Calculations on a bilayer of ZrSSe (S-Zr-Se from the bottom) on ZrS2 with its upper layer shifted 5/12 of the cell's long diagonal from AbC CaB stacking (sites lettered from the bottom, anions in capitals, strained to a common lattice, AbC AbC is at 1/3) with r2SCAN+rVV10 (remark: not checked against measurements) yield a relative energy with respect to AbC AbC stacking of 10.95 meV per unit cell, an interlayer separation measured between the facing planes of atoms of 3.069 Å and a change in electrostatic potential from the bottom vacuum to the top vacuum of -48.6 mV.
With HSE06-D3(BJ) on r2SCAN+rVV10 geometries, we obtain for PtSSe(Se-Pt-S)/HfS<sub>2</sub>, halfway between AbC AbC and AbC BcA, PtSSe on top and its atoms listed from the bottom (site order bottom to top, uppercase = anion, coherently strained layers) (remark: not checked against measurements; sensitive to the layer spacing, which this method didn't relax) a relative energy with respect to AbC AbC stacking of 37.30 meV per unit cell.
Calculations on ZrS<sub>2</sub> under PtSSe (S-Pt-Se from the bottom), AbC CaB-stacked bilayer (site order bottom to top, uppercase = anion, coherently strained layers) with LDA (remark: not checked against measurements) yield a relative energy with respect to AbC AbC stacking of 106.46 meV per unit cell, an interlayer separation measured between the facing planes of atoms of 3.402 Å and a change in electrostatic potential from the bottom vacuum to the top vacuum of 860.0 mV.